formula & case & theory & remark & electric quadrupole coupling constant C_Q of the O-17 nucleus [MHz] \\
\hline
low-density a-InGaZnO$_4$ model with ρ = 5.53 g·cm⁻³ & O atom (bonded to 1 Ga and 2 Zn; 3.03 Å from the defect) at an O vacancy holding one H (charge -1; as H on metal; the missing O was bonded to 1 In and 2 Zn; nearest metals Zn at 1.2 Å, In at 1.9 Å, Zn at 2.1 Å, Ga at 3.1 Å and Zn at 3.7 Å) & HSE06 on r²SCAN geometries & such values missed their lab check; a learned potential made the glass; metals trap two of the electrons, and in HSE06 such forms are almost never as stable as charge +1; includes a lasting rearrangement of the glass & 4.87 \\